First-principles data

Compound  Symmetry  System  Theory  Remark  Result
Au3 Ba1 Sn4  P4/mmm  -  r²SCAN+rVV10  -  total magnetic moment per atom 0.00 μ_B/atom
C1 Fe3  P6322  -  r²SCAN+DMFT at 600 K with a fixed double counting, paramagnetic, with an assumed rate for phonons  -  dc resistivity ρ at T = 600 K (DMFT) 86 μΩ·cm; thermoelectric power calculated within DMFT at 600 K 0.2 μV/K
Al1 In2 P3  I-4m2  -  DFT-HSE06  -  lattice thermal conductivity along the a axis at 300 K from the Boltzmann transport equation with HSE06 40.27 W/(m·K); lattice thermal conductivity κb at 300 K from HSE06 BTE calculations 40.27 W/(m·K); κL along c at 300 K (HSE06, phonon BTE) 28.08 W/(m·K); thermal-conductivity-weighted median phonon mean free path at 300 K from HSE06 BTE calculations 593.5 nm; average lattice thermal conductivity without isotope scattering at 300 K from the Boltzmann transport equation using HSE06 36.31 W/(m·K); fraction of the scattering of heat-carrying phonons arising from four-phonon (4ph) processes in an HSE06 Boltzmann transport calculation at 300 K 11.0 %
Al1 Ca1 Li1 N2  P21/c  -  r²SCANh  -  cell volume per atom 11.3 Å³/atom
cubic SrSnO3  -  (110) face  DFT-r2SCAN  -  surface energy per unit area 1.40 J/m^2
Co1 Mn3 Si1  P213  (211) face  DFT-r2SCAN  -  surface energy per unit area 2.03 J/m^2
monoclinic MnSb2S4  C2/m  -  r²SCAN+rVV10  without scattering by spins  directionally averaged lattice thermal conductivity κl at 300 K for a monoisotopic composition (Peierls–Boltzmann equation, r2SCAN) 1.97 W/(m·K); largest principal value of the r2SCAN BTE lattice thermal conductivity tensor at 300 K 3.59 W/(m·K)
Ag1 Al1 S4 Zn2  I-42m  -  r²SCAN+rVV10  -  cell volume per atom 20.1 Å³/atom
Ge1 In4 S4  Pa-3  temperature: 300  DFT-PBEsol  -  phonon contribution to the thermal conductivity along c at 300 K (Peierls–Boltzmann equation, GGA-PBEsol) 3.19 W/(m·K)
Mg1 Ni1 Te2  P-3m1  -  DFT-r2SCAN  -  total magnetic moment per atom 0.00 μ_B/atom
Ge1 Rb1 S3 Tl1  C2/m  -  r²SCAN+rVV10  -  splitting between the lowest and next conduction bands at the conduction band minimum 1.36 eV; minimum splitting between the top two valence bands near the VBM 0.18 eV; smallest principal effective mass of holes 0.60 mₑ; mh* along the heaviest direction 4.15 mₑ; splitting between the spin-up and spin-down valence band maxima 0.00 eV; energy separation between the highest and second-highest valence bands at the VBM k-point 0.41 eV
Pt7 Sb1  Fm-3m  -  rev-vdW-DF2  -  theoretical energy band gap 0.00 eV
Cr1 O4 Tb1  I41/a  -  r²SCAN+U  -  K0 160 GPa
F1 O7 Ta3  Cmm2  -  r²SCANh  -  theoretical minimum direct energy gap 4.50 eV; theoretical band gap including spin-orbit coupling 3.74 eV; density 8.49 g/cm3; energy relative to competing phases -4 meV/atom
Cu1 Te2 Y1  P3m1  temperature: 600, bands: hse06, carriers: electrons, doping: 19  AMSET without the carriers' screening of phonons (r²SCAN's bands fitted to HSE06's, with spin-orbit coupling)  -  Seebeck coefficient calculated with AMSET at 600 K and an electron concentration of 10¹⁹ cm⁻³ -478 μV/K; peak n-type thermoelectric power factor S²σ at 600 K from AMSET 44.9 μW/(cm K²); AMSET-calculated best-axis power factor (PF) at 600 K, maximized over electron concentration 66.7 μW/(cm K²); thermoelectric power factor (PF) anisotropy ratio, best/worst axis, with electron doping optimised for the best axis (AMSET, T = 600 K) 30.2; peak n-type ZT at 600 K with an assumed lattice thermal conductivity 1.19
C2 U1 Zr1  R-3m  (10-14) face  DFT-r2SCAN  -  work function φ 2.54 eV